Simulation summary

rhombohedral Co1 Mg31 O32 (R-3m, No. 166); r²SCAN+U; shear modulus: 133 GPa; Young's modulus E: 315 GPa
hexagonal O1 Zn1 (P6<sub>3</sub>mc, No. 186); r2SCAN; shear modulus: 42 GPa; Young's modulus E: 114 GPa [measured: O1 Zn1 (wurtzite, P63mc): shear modulus = 44 GPa (ceramic), Young's modulus = 126 GPa (Voigt average from measured single-crystal stiffnesses)]